First-principles data

RPBE ΔSCF on r2SCAN+rVV10 geometries predicts that a surface Ru atom (bonded to H, 6 Al and 4 Ru; level with the adsorbate-free surface's top heavy atom) beside intact adsorbed HfCp(NMe2)3 on bare RuAl(110) (coverage 1.00 per nm²) (remark: its lab check passed, but had no case like this; partly dissociated, with a bond stretched by over 18%; at best metastable, as a reacted form is lower) has a Ru 3d5/2 chemical shift referenced to the substrate's own Ru 3d5/2 line of -0.15 eV.